DFT results

phonons at Γ and the response to a field (r2SCAN+rVV10) run on RaCu2SnTe4 (space group P3121), temperature: 600, bands: hse06, carriers: electrons, doping: 19 finished: static permittivity, as AMSET was given it = 14.3, polar phonon's effective energy = 13 meV
phonons at Γ and the response to a field (r2SCAN) run on MgCd2ZnAs4 (space group P21), temperature: 600, bands: hse06, carriers: electrons, doping: 19 finished: static permittivity, as AMSET was given it = 23.6, polar phonon's effective energy = 17 meV
phonons at Γ and the response to a field (r2SCAN+rVV10) run on Tl3GeTe3 (space group R-3), temperature: 600, bands: hse06, carriers: holes, doping: 19 finished: static permittivity, as AMSET was given it = 22.8, polar phonon's effective energy = 11 meV
phonons at Γ and the response to a field (r2SCAN+rVV10) run on Tl2CaS2 (space group R-3m), temperature: 900, bands: hse06, carriers: holes, doping: 19 finished: static permittivity, as AMSET was given it = 15.1, polar phonon's effective energy = 30 meV